Formula  Symmetry  System  Method  Remark  Mean electron effective mass [m_e]
Ge2ZrSnO6  No. 225  -  PBEsol  -  0.30
CaGaGeH  P3m1  +2% biaxial strain in the (0001) plane, other dimensions held  revPBE  -  0.21
Ge2Sc2Te5  No. 8  -  r2SCAN  doubtful  0.83
Pb2ZnF6  No. 139  -  rVV10  -  0.83
Zn8S3Se3Te2  No. 156  -  r2SCAN+D3(BJ)-ATM  -  0.16
WMoS3Se  No. 156  ε_biax = +2% in the (0001) plane  GFN1-xTB (tight binding)  -  0.80
trirutile-type MgTa2O6  -  -  PBEsol  -  1.66
HfSi2O6  No. 21  -  PBE  -  0.57